DFT results

orthorhombic PdHgRh2O6 (Cmmm), S_O (2-fold site), 1 in 18; DFT-LDA (remark: doubtful: it includes the strain energy of another functional's geometry); substitution energy E_sub 1.79 eV
G-phase MnAl12, Fe_Mn, 1 in 4; PET-OMat-S (machine-learned potential); substitution energy E_sub 0.24 eV
trigonal SrAuSi (P-3m1), Ca_Sr, 1 in 18; MACE-MPA-0 (machine-learned potential); substitution energy E_sub 0.05 eV
full-Heusler Co2FeAl, Mn_Co, 1 in 16; PET-OMat-S (machine-learned potential); substitution energy E_sub 0.70 eV
cubic Mg6TiO8 (Fm-3m), Sb_Mg, 1 in 24; DFT (PBEsol); substitution energy E_sub 6.91 eV
tetragonal zirconium monosulfide (P4/nmm), Au_Zr, 1 in 16; HSE06 hybrid DFT (remark: doubtful: the cell isn't fully relaxed); substitution energy E_sub 2.47 eV
Au5AgZn4 (P4/mmm), In substituting for Zn (8-fold site), 1 in 16; vdW-DF2 (remark: doubtful: it includes the strain energy of another functional's geometry); substitution energy E_sub 0.48 eV
ilmenite-type calcium stannate, Ru_Sn, 1 in 8; HSE06 hybrid DFT; substitution energy E_sub 2.24 eV
orthorhombic Zn2SnSiN4 (Pmn2_1), Ga_Si, 1 in 4; DFT-LDA (remark: doubtful: it includes the strain energy of another functional's geometry); substitution energy E_sub 3.73 eV
Hf3ZrO (R-3m), Sn substituting for Zr, 1 in 7; BEEF-vdW (remark: doubtful: it includes the strain energy of another functional's geometry); substitution energy E_sub 0.18 eV
cubic Mg2RhAu (Fm-3m), Cu_Rh, 1 in 8; r2SCAN meta-GGA; substitution energy E_sub 0.87 eV
orthorhombic iron disilicide (Cmce), Cr_Fe (site 2 of 2), 1 in 8; DFT (PBEsol); substitution energy E_sub 1.50 eV
L12 Pt3Sn (Pm-3m), Cu_Sn, 1 in 8; DFT (PBEsol); substitution energy E_sub 1.28 eV
rhombohedral CaY2ZrO6 (R3), Ti_Y (site 2 of 2), 1 in 8; optB88-vdW (remark: doubtful: it includes the strain energy of another functional's geometry); substitution energy E_sub 2.77 eV
monoclinic Cd2Zn4S5Se (Pm), Ga_Cd (next to 3 S and 1 Se), 1 in 4; DFT-LDA (remark: doubtful: it includes the strain energy of another functional's geometry); substitution energy E_sub 0.78 eV
cubic YAl (Pm-3m), Sr_Y, 1 in 16; MS0; substitution energy E_sub 1.13 eV
hexagonal Nb4GeC2Sb (P-6m2), Al_Ge, 1 in 4; HSE06 hybrid DFT; substitution energy E_sub 0.39 eV
Ti2W2N3 (I4/mmm), C substituting for N (next to 4 Ti and 2 W), 1 in 15; r2SCAN meta-GGA; substitution energy E_sub 1.21 eV
tetragonal ZrCuGeAs (P4/nmm), Ni_Cu, 1 in 8; r2SCAN meta-GGA; substitution energy E_sub -0.40 eV
orthorhombic Sr3Ca5 (Cmmm), La_Ca (site 2 of 3), 1 in 20; optB88-vdW (remark: doubtful: it includes the strain energy of another functional's geometry); substitution energy E_sub 0.32 eV
WPt6Cu (P4/mmm), Pd substituting for Pt (next to 4 Cu and 8 Pt), 1 in 24; r2SCAN meta-GGA; substitution energy E_sub 0.03 eV
Hg3ZnSTe3 (R3m), Li substituting for Zn, 1 in 4; HSE06 hybrid DFT (remark: doubtful: it includes the strain energy of another functional's geometry); substitution energy E_sub 0.02 eV
triclinic Mo3VS3Te5 (P1), W_Mo (site 1 of 3), 1 in 6; r2SCAN+SOC (remark: doubtful: it includes the strain energy of another functional's geometry); substitution energy E_sub 0.50 eV
TaPt2Ni (Pmmn), Nb substituting for Ta, 1 in 8; HSE06 hybrid DFT; substitution energy E_sub 0.25 eV
orthorhombic Mg2PtPd (Cmmm), Ni_Pt, 1 in 8; PET-OMat-S (machine-learned potential); substitution energy E_sub 1.47 eV
SrAgCu2Sb2 (P-3m1), Ga substituting for Sb, 1 in 8; vdW-DF3-opt1 (remark: doubtful: it includes the strain energy of another functional's geometry); substitution energy E_sub 0.40 eV
rhombohedral Sr2ScRuO6 (R-3), N_O, 1 in 18; HSE06 hybrid DFT (remark: not the ground state; doubtful: the cell isn't fully relaxed); substitution energy E_sub 4.28 eV
Ca2GaAl2 (C2/m), Sn substituting for Ga, 1 in 6; DFT-LDA (remark: doubtful: it includes the strain energy of another functional's geometry); substitution energy E_sub -0.10 eV
Sc2CoSnO6 (R3), S substituting for O (site 1 of 2), 1 in 24; r2SCAN+rVV10 (remark: doubtful: it includes the strain energy of another functional's geometry); substitution energy E_sub 3.82 eV
orthorhombic Na2PdS2 (Cmc2_1), Cd_Na (7-fold site), 1 in 12; r2SCAN+SOC; substitution energy E_sub 1.74 eV
rhombohedral YScAl2N4 (R3m), Pb_Y, 1 in 4; r2SCAN+rVV10; substitution energy E_sub 6.13 eV
Zn2SnSiAs4 (I-4), In substituting for Zn (site 1 of 2), 1 in 8; DFT-LDA (remark: doubtful: it includes the strain energy of another functional's geometry); substitution energy E_sub 0.58 eV